In3VO6 (indium vanadium oxide) [#206] was studied in r2SCAN+U, where its heat of formation equals -2.1 eV per atom.
YNiO3 [Pnma] was studied in PBEsol+DMFT at 600 K, paramagnetic, where its correlation-induced mass enhancement calculated with DMFT equals 2.83, its Sommerfeld constant per formula unit calculated within DMFT equals 13.4 mJ/(mol K²), its maximum DMFT instantaneous local moment √⟨m_z²⟩ equals 1.38 μB, its largest long-lived local moment of the paramagnet along a single axis from dynamical mean-field theory equals 0.65 μB and its paramagnetic DMFT band gap equals 0.0 eV.